Experimentally, CaMg(CO3)2 (R-3) has a density of 2.87 g/cm³ (dolomite). dolomite CaMg(CO<sub>3</sub>)<sub>2</sub> in R-3 was studied in HSE, where its theoretical lowest direct bandgap equals 7.73 eV, its density ρ equals 2.85 g/cc and its energy above the convex hull of competing phases equals -4 meV per atom.

Li2 Mn1 O6 Te1 in P-31c was studied in r²SCAN+U, fully quasi-harmonic, where its average linear thermal expansivity at T = 300 K from a full QHA calculation with r2SCAN+U equals 12.9 ppm/°C.

Within r²SCAN, Mn1 Ni2 Sb2 Zr1 in I-42d is found to have a theoretical lowest direct bandgap of 0.70 eV.

Within HSE, HoOBr in P4/ncc (remark: 4f levels left out) is found to have a theoretical VBM–CBM gap of 5.77 eV.

Within r²SCAN, O3-KCrO<sub>2</sub> is found to have a density ρ of 4.28 g/cc, an energy above the convex hull of competing phases of -55 meV per atom and an E<sub>coh</sub> of 4.65 eV/atom.

beta-tin Ge was studied in HSE, where its theoretical VBM–CBM gap equals 0.00 eV.

RbMnWBr6 in P-6m2 was studied in r²SCAN+U+rVV10, where its largest site-resolved magnetic moment equals 4.50 μB, its magnetic polarization J equals 0.00 T and its min(E<sub>non</sub>-FM) − E<sub>FM</sub> equals -83 meV per magnetic atom.

Within r²SCAN+rVV10, MgH<sub>6</sub>C<sub>2</sub>O<sub>6</sub>S<sub>2</sub> in P-3 is found to have a density ρ of 1.74 g/cc, an energy above the convex hull of competing phases of 148 meV per atom and an E<sub>coh</sub> of 4.29 eV/atom.